[rev-vdW-DF2] Se5Ti [Cmcm]: net magnetic moment μ = 0.00 μB per atom
[DFT (r2SCAN)] B6CoTi2 [Pmma]: net magnetic moment μ = 0.00 μB per atom
[r2SCAN+U] BCoMnO5 [C2]: net magnetic moment μ = 0.00 μB per atom
[r2SCAN+rVV10] ruthenium trioxide (RuO3) [P2_1/c] (remark: the magnetic order is undecided): net magnetic moment μ = 0.02 μB per atom
[DFT (r2SCAN)] BLa2N3Zn2 [Pmmn]: net magnetic moment μ = 0.00 μB per atom
[r2SCAN+U] Au2Co2O5 [Cm]: net magnetic moment μ = 0.00 μB per atom
[DFT (r2SCAN)] Au2O5Ru [Pbam]: net magnetic moment μ = 0.00 μB per atom
[DFT (r2SCAN)] CoNi2Si3V3 [P2_1/c]: net magnetic moment μ = 0.00 μB per atom
[r2SCAN+rVV10] O5RuSi [C2/m]: net magnetic moment μ = 0.00 μB per atom
[DFT (r2SCAN)] N2STi2 [P6_3/mmc]: net magnetic moment μ = 0.00 μB per atom
[DFT (r2SCAN)] ClCsO6Ru [P-1] (remark: the magnetic order is undecided): net magnetic moment μ = 0.03 μB per atom
[DFT (r2SCAN)] Ga3MoZr [C2]: net magnetic moment μ = 0.00 μB per atom
[DFT (r2SCAN)] BeH7KOs [P6_3mc]: net magnetic moment μ = 0.00 μB per atom
[r2SCAN+U] Cu3NiO12Si4 [P2/m] (remark: the magnetic order is undecided): net magnetic moment μ = 0.05 μB per atom
[DFT (r2SCAN)] Hf4Mn3Co2Ga3 [C2/m]: net magnetic moment μ = 0.29 μB per atom
[DFT (r2SCAN)] BeO3Zn2 [C2/c]: net magnetic moment μ = 0.00 μB per atom